DFT results

Within r²SCAN with HSE06 band edges, interstitial O in CuNbO3 (space group P21/c) (remark: further charges may be stable) is found to have an unpaired electron count at charge 0 of 0.00, an unpaired electron count at charge -1 of 1 and an unpaired electron count at charge -2 of 0.00.

Phosphorus incorporated on the sulfur sublattice (PS) in Ge1 Rb2 S3 (space group C2/m) (4g (0, 0.26, 0)) was studied in r²SCAN+rVV10 with HSE06 band edges, where its unpaired electron count at charge +1 equals 0.00, its unpaired electron count at charge 0 equals 1 and its unpaired electron count at charge -1 equals 0.00.

Within r²SCAN with HSE06 band edges, aluminum incorporated on the silicon sublattice (AlSi) in Ge1 O4 Si1 (space group P3₁21) (remark: further charges may be stable) is found to have an unpaired electron count at charge 0 of 1 and an unpaired electron count at charge -1 of 0.00.

Nb vacancy in sulvanite Cu3NbTe4 (space group P-43m) was studied in r²SCAN+rVV10 with HSE06 band edges (remark: further charges may be stable), where its unpaired electron count at charge +1 equals 0.00, its unpaired electron count at charge 0 equals 1, its unpaired electron count at charge -1 equals 2 and its unpaired electron count at charge -2 equals 3.

Nitrogen incorporated on the oxygen sublattice (NO) in La2 Mo1 O6 (space group I4₁/acd) (32g (0.17, 0.08, 0.84)) was studied in r²SCAN with HSE06 band edges (remark: further charges may be stable), where its unpaired electron count at charge +3 equals 2, its unpaired electron count at charge +2 equals 1, its unpaired electron count at charge +1 equals 0.00 and its unpaired electron count at charge -1 equals 0.00.

Chlorine incorporated on the oxygen sublattice (ClO) in molybdenum trioxide (MoO₃) (space group P6₃/m) (site multiplicity 6, Wyckoff letter h, frac. coords 0.01 0.28 0.25) was studied in r²SCAN with HSE06 band edges (remark: further charges may be stable), where its unpaired electron count at charge +1 equals 0.00 and its unpaired electron count at charge 0 equals 1.

Interstitial gold (Auᵢ) in indium gallium zinc oxide (ZnInGaO₄) (space group R3m) was studied in r²SCAN with HSE06 band edges (remark: further charges may be stable), where its unpaired electron count at charge +3 equals 0.00, its unpaired electron count at charge +2 equals 1 and its unpaired electron count at charge +1 equals 0.00.

Zirconium incorporated on the scandium sublattice (ZrSc) in Bi1 Sc1 Te3 (space group R3m) was studied in r²SCAN+rVV10 with HSE06 band edges, where its unpaired electron count at charge +1 equals 0.00 and its unpaired electron count at charge 0 equals 1.

Interstitial copper (Cuᵢ) in α-tellurium dioxide was studied in r²SCAN with HSE06 band edges, where its unpaired electron count at charge +3 equals 0.00, its unpaired electron count at charge +2 equals 1, its unpaired electron count at charge +1 equals 0.00 and its unpaired electron count at charge -1 equals 0.00.

Within r²SCAN with HSE06 band edges, a vacant tellurium site (VTe) in arsenopyrite-type RuSbTe (space group P2₁/c) (remark: further charges may be stable) is found to have an unpaired electron count at charge +2 of 0.00, an unpaired electron count at charge +1 of 1, an unpaired electron count at charge 0 of 0.00 and an unpaired electron count at charge -2 of 0.00.

A vacant oxygen site (VO) in B2 O5 Pb2 (space group P1) (site at 0.9 0.43 0.41, multiplicity 1, Wyckoff letter a) was studied in r²SCAN with HSE06 band edges (remark: further charges may be stable), where its unpaired electron count at charge +2 equals 0.00, its unpaired electron count at charge 0 equals 0.00, its unpaired electron count at charge -1 equals 1 and its unpaired electron count at charge -2 equals 0.00.

Carbon incorporated on the nitrogen sublattice (CN) in Al2 Ga1 N3 (space group Cc) (site at 0.37 0.41 0.12, multiplicity 4, Wyckoff letter a) was studied in r²SCAN with HSE06 band edges, where its unpaired electron count at charge +1 equals 2, its unpaired electron count at charge 0 equals 1 and its unpaired electron count at charge -1 equals 0.00.